First-principles data

formula; symmetry; functional; result
InTa6Cl18; R-3; r²SCAN; "mean Bader basin volume (In) 14.1 Å³; mean Bader basin volume (Ta) 13.7 Å³; mean Bader basin volume (Cl) 27.3 Å³"
TlCoNbS3; P2_1/m; r²SCAN; "mean Bader basin volume (Tl) 28.9 Å³; mean Bader basin volume (Co) 11.4 Å³; mean Bader basin volume (Nb) 12.4 Å³; mean Bader basin volume (S) 24.0 Å³"
Tl2IrF6; I4/mmm; r²SCAN; "mean Bader basin volume (Tl) 27.8 Å³; mean Bader basin volume (Ir) 11.7 Å³; mean Bader basin volume (F) 14.7 Å³"
La2TiPdAs2O2; P-4m2; r²SCAN; "mean Bader basin volume (La) 19.9 Å³; mean Bader basin volume (Ti) 11.1 Å³; mean Bader basin volume (Pd) 21.0 Å³; mean Bader basin volume (As) 27.2 Å³; mean Bader basin volume (O) 13.5 Å³"
Ba(OH)Br; P6_3mc; r²SCAN; "mean Bader basin volume (Ba) 27.1 Å³; mean Bader basin volume (O) 19.9 Å³; mean Bader basin volume (H) 3.4 Å³; mean Bader basin volume (Br) 43.2 Å³"
CaLa2YAs4; P2/m; r2SCAN+rVV10; "mean Bader basin volume (Ca) 14.1 Å³; mean Bader basin volume (La) 22.6 Å³; mean Bader basin volume (Y) 16.3 Å³; mean Bader basin volume (As) 36.0 Å³"
MgGa2; Cmmm; r²SCAN; "mean Bader basin volume (Mg) 6.5 Å³; mean Bader basin volume (Ga) 23.8 Å³"
Sr2SnSe5; P2_12_12; r2SCAN+rVV10; "mean Bader basin volume (Sr) 18.8 Å³; mean Bader basin volume (Sn) 19.1 Å³; mean Bader basin volume (Se) 31.8 Å³"
MgHfZr2C; P4/mmm; r²SCAN; "mean Bader basin volume (Mg) 6.9 Å³; mean Bader basin volume (Hf) 25.8 Å³; mean Bader basin volume (Zr) 22.5 Å³; mean Bader basin volume (C) 17.8 Å³"
Cs2S2; Immm; r2SCAN+rVV10; "mean Bader basin volume (Cs) 39.6 Å³; mean Bader basin volume (S) 35.4 Å³"
BaAuZn; P6_3/mmc; r²SCAN; "mean Bader basin volume (Ba) 28.0 Å³; mean Bader basin volume (Au) 33.6 Å³; mean Bader basin volume (Zn) 22.0 Å³"
Ti5VRu6; Immm; r²SCAN; "mean Bader basin volume (Ti) 9.0 Å³; mean Bader basin volume (V) 9.8 Å³; mean Bader basin volume (Ru) 19.3 Å³"
Y3FeC3; Cmcm; r²SCAN; "mean Bader basin volume (Y) 15.0 Å³; mean Bader basin volume (Fe) 15.2 Å³; mean Bader basin volume (C) 17.0 Å³"
PuCoC2; Amm2; r²SCAN; "mean Bader basin volume (Pu) 18.0 Å³; mean Bader basin volume (Co) 11.5 Å³; mean Bader basin volume (C) 9.8 Å³"
Y5Cu3; P-1; r²SCAN; "mean Bader basin volume (Y) 20.9 Å³; mean Bader basin volume (Cu) 31.9 Å³"
Ca2NiCu3Ga4; P-4m2; r²SCAN; "mean Bader basin volume (Ca) 13.7 Å³; mean Bader basin volume (Ni) 16.7 Å³; mean Bader basin volume (Cu) 17.7 Å³; mean Bader basin volume (Ga) 18.6 Å³"